{"formula": "Ru2IrSi3", "sg": "P4/mmm", "case": "(110) surface, 10.4 Å film", "xc": "TM", "density of states within about 0.2 eV of the Fermi level [states/eV per atom]": 0.290}
{"formula": "SrCu2In5", "sg": "C2/m", "case": "(010) surface, 7.8 Å film", "xc": "PBEsol", "density of states within about 0.2 eV of the Fermi level [states/eV per atom]": 0.502}
{"formula": "SrLa2Cu6", "sg": "P6/mmm", "case": "(10-10) surface, 12.8 Å film", "xc": "PBEsol", "density of states within about 0.2 eV of the Fermi level [states/eV per atom]": 0.772}
{"formula": "Fe2PtPdNi2", "sg": "P4/mmm, No. 123", "xc": "PBEsol", "density of states within about 0.2 eV of the Fermi level [states/eV per atom]": 1.085, "spin polarisation near the Fermi level [%]": -58.81, "largest spin moment on one atom [μB]": 2.823}
{"formula": "(10-10)-oriented Ca3IrAl3Si2 surface", "sg": "P-62m, No. 189", "case": "film 5.9 angstroms in thickness", "xc": "HISS+SOC", "density of states within about 0.2 eV of the Fermi level [states/eV per atom]": 0.764}
{"formula": "Zr2AlSi2", "case": "(100) surface slab, ≈8-Å-thick layer with the outermost Al substituted by Sn, indices in the ordered crystal's lattice basis", "xc": "MS-PBEl", "density of states within about 0.2 eV of the Fermi level [states/eV per atom]": 0.403}
{"formula": "NiCu", "sg": "C2/m", "xc": "r²SCAN", "density of states within about 0.2 eV of the Fermi level [states/eV per atom]": 0.969, "mean Fermi velocity [10⁵ m/s]": 2.711, "spin polarisation near the Fermi level [%]": -63.26, "largest spin moment on one atom [μB]": 0.426}
{"formula": "(001)-oriented Sc3Se surface", "sg": "Cmcm, No. 63", "case": "film 12.7 angstroms in thickness", "xc": "HSE06", "density of states within about 0.2 eV of the Fermi level [states/eV per atom]": 0.816}
{"formula": "Ta5WMo4", "sg": "P4/mmm", "case": "(110) surface, 9.0 Å film", "xc": "HSE06", "remark": "doubtful", "density of states within about 0.2 eV of the Fermi level [states/eV per atom]": 0.523}
{"formula": "Ti3In", "case": "(10-10) surface slab, slab thickness of about 10 Å", "xc": "HSE06", "remark": "doubtful: the cells may differ in a second way, such as a distortion that only some of them made, so their differences needn't come from the stated change", "density of states within about 0.2 eV of the Fermi level [states/eV per atom]": 0.823}
{"formula": "(110)-oriented NbIr4Al5 surface", "sg": "P4/mmm, No. 123", "case": "film 8.4 angstroms in thickness", "xc": "MS-B86bl", "density of states within about 0.2 eV of the Fermi level [states/eV per atom]": 0.431}
{"formula": "SrPdSb", "case": "(11-20) surface slab, ≈9-Å-thick layer with the outermost Sb substituted by Bi, indices in the ordered crystal's lattice basis", "xc": "HSE06", "remark": "doubtful", "density of states within about 0.2 eV of the Fermi level [states/eV per atom]": 0.526}